Calculated properties

- an N vacancy with added H near the interface of Si3N4 on the polar faces of GaN, 1.4 Å into the amorphous Si3N4 from interface 2, the N face, (000-1), of GaN against Si3N4: r2SCAN (remark: one site in one model; not checked against measurements) H binding energy, EF at the bottom of the GaN conduction band, reference interstitial H 1.8 Å into amorphous Si3N4, positive when bound 0.06 eV